α-Li4ZnP2O8
functional: r2SCAN meta-GGA
band-gap shift per unit pressure: 56.1 meV/GPa
calculated derivative of the band gap with respect to ln V: -3.66 eV
calculated hydrostatic deformation potential of the lowest direct gap (dE/d ln V): -3.66 eV
bulk modulus of elasticity: 65.2 GPa

VNiMg30O32 (P4/mmm)
functional: r2SCAN+U
band-gap shift per unit pressure: 4.4 meV/GPa
calculated derivative of the band gap with respect to ln V: -0.75 eV
logarithmic volume derivative of the magnetic moment: 0.01
bulk modulus of elasticity: 169 GPa